hexagonal La2O3 (P-3m1), vanadium (V, which isn't a vacancy) on La's site, net spin 3 μB at charge -1 and 4 μB at charge -2, in a metastable form at charge -1
functional: HISS
remark: it has rearranged away from the named sites; such values missed their lab check
vertical photoionisation energy for electron release from charge state -2: 1.75 eV

monoclinic HfO2 (P21/c), Si on Hf's site next to a vacancy of O, on the O site with 3 Hf neighbours at a mean 2.08 Å, net spin 0 μB at charge -2 and 1 μB at charge -3, in a metastable form at charge -2
functional: DD-r2SCAN
remark: it has rearranged away from the named sites; a lower electronic state was found; one charge is never the lowest (negative U); such values missed their lab check
vertical photoionisation energy for electron release from charge state -3: 2.44 eV